Computed values

compound & space group & case & theory & remark & work function [eV] \\
\hline
orthorhombic CaAs$_{2}$ (001) & Pnma, #62 & film thickness 10.4 Å & r²SCAN+D3(BJ)+SOC & - & 3.49 \\
orthorhombic MgPd$_{2}$ (010) & Pnma, #62 & film thickness 8.2 Å & LDA & - & 4.33 \\
monoclinic InTeS (110) & P2$_{1}$/c, #14 & film thickness 8.4 Å & r2SCAN & doubtful & 5.14 \\
SrPd$_{2}$P$_{4}$ & - & (100) film, film thickness ~10 Å, plane indexed on the ordered lattice, As replacing the outermost P atoms & r2SCAN & doubtful & 4.32 \\
L12 CrPt$_{3}$ (311) & - & film thickness 4.7 Å & r2SCAN & - & 5.36 \\
tetragonal Mn$_{4}$RhCo$_{3}$ (100) & I4/mmm, #139 & film thickness 8.1 Å & HSE06 & - & 4.07 \\
Hf$_{3}$Pd$_{2}$NiGaAl$_{2}$ & - & (010) film, ~12 Å slab cut parallel to the {10-10} planes of the hexagonal parent structure & vdW-DF-cx & - & 4.21 \\
AgInSn3 & C2/m & (110) surface, 12.7 Å film & HSE06 & - & 4.16 \\